First-principles data

1. clean Ru(0001) surface, reaction Hf(NMe2)4 → Hf(NMe2)3* + NMe2* (Hf(NMe2)4 = tetrakis(dimethylamido)hafnium) at a full inhibitor layer of pivalic acid (bound by tBuCOOH → C5H9O2* + ½ H2; 3.8 per nm²), less one molecule per cell,, 1.57 nm² periodic slab, gas held at 10 Pa: transition-state theory on r²SCAN+rVV10 (remark: not checked against measurements; from a constrained structure, not a true saddle; the inhibitors move aside, over an unknown barrier; with estimated vibrations) log10 of the attempt frequency for reaction from the adsorbed state in s⁻¹ at 250 °C 8.6, log10 of the rate constant from the adsorbed state in s⁻¹ at 250 °C -23.0
2. amorphous Al2O3 with 7.2 OH/nm², reaction O-[C3H9Si]* + Mo(MeCp)(CO)2(NO) → O-Mo(CO)2(NO)* + [C3H9Si]MeCp (Mo(MeCp)(CO)2(NO) = dicarbonyl(methylcyclopentadienyl)(nitrosyl)molybdenum) at a full inhibitor layer of (dimethylamino)trimethylsilane (bound by SiMe3(NMe2) + H* → SiC3H9* + C2H7N; 2.7 per nm²), less one molecule per cell,, 1.11 nm² periodic slab, gas held at 10 Pa: transition-state theory on r²SCAN+rVV10 (remark: not checked against measurements; one patch of a glass that a learned potential made; the slab has a lower form; with estimated vibrations) log10 of the attempt frequency for reaction from the adsorbed state in s⁻¹ at 250 °C 13.1, log10 of the rate constant from the adsorbed state in s⁻¹ at 250 °C -18.7
3. methyl-functionalized amorphous SiO2 (model of SiOCH) with 2.8 Si-CH3/nm² and 1.4 OH/nm², reaction O-[C3H9Si]* + SiH2I2 → O-SiH2I* + [C3H9Si]I at a full inhibitor layer of (dimethylamino)trimethylsilane (bound by SiMe3(NMe2) + H* → SiC3H9* + C2H7N; 0.7 per nm²), 1.45 nm² periodic slab, gas held at 10 Pa: transition-state theory on r²SCAN+rVV10 (remark: not checked against measurements; one patch of a glass that a learned potential made; the slab may have a lower form; with estimated vibrations) log10 of the attempt frequency for reaction from the adsorbed state in s⁻¹ at 400 °C 12.1, log10 of the rate constant from the adsorbed state in s⁻¹ at 400 °C -4.9
4. bare W(110), reaction Hf(NMe2)4 → Hf(NMe2)3* + NMe2* (Hf(NMe2)4 = tetrakis(dimethylamido)hafnium) at a full inhibitor layer of 1,3-dimethylimidazol-2-ylidene (bound by IMe → C5H7N2* + ½ H2; 3.4 per nm²), 1.48 nm² cell, gas at 10 Pa: transition-state theory on r²SCAN+rVV10 (remark: not checked against measurements; with estimated vibrations) log10 of the attempt frequency for reaction from the adsorbed state in s⁻¹ at 250 °C 8.2, log10 of the rate constant from the adsorbed state in s⁻¹ at 250 °C -17.3
5. β-Si3N4(0001) with 6.0 OH and 6.0 NH per nm², reaction Ru(cymene)(chd) → Ru(cymene)* + chd (Ru(cymene)(chd) = (1,3-cyclohexadiene)(p-cymene)ruthenium), 1.50 nm² cell, gas at 10 Pa: transition-state theory on r²SCAN+rVV10 (remark: this method missed its lab check on sticking probabilities; a lower path may exist; from a constrained structure, not a true saddle; the slab has a lower form; with estimated vibrations) log10 of the attempt frequency for reaction from the adsorbed state in s⁻¹ at 250 °C 13.1, log10 of the rate constant from the adsorbed state in s⁻¹ at 250 °C -19.7
6. amorphous HfO2 with 6.7 OH/nm², reaction SiMe3(OMe) → SiMe3* + OMe* (with further changes of bonds; SiMe3(OMe) = methoxytrimethylsilane), 1.19 nm² periodic slab, gas held at 10 Pa: transition-state theory on r²SCAN+rVV10 (remark: this method missed its lab check on sticking probabilities; a lower path may exist; one patch of a glass that a learned potential made; with estimated vibrations) log10 of the attempt frequency for reaction from the adsorbed state in s⁻¹ at 250 °C 11.0, log10 of the rate constant from the adsorbed state in s⁻¹ at 250 °C -1.3